First-principles data

## SrZnP (Pnma)
DFT-r2SCAN results
Sr-site V_zz: 2.78 ×10²¹ V/m²
asymmetry parameter η of the Sr EFG tensor: 0.17
size of the Sr NMR quadrupolar coupling C_Q: 20.5 MHz
max. NQR freq. (Sr): 3.41 MHz
Zn-site V_zz: 5.28 ×10²¹ V/m²
asymmetry parameter η of the Zn EFG tensor: 0.55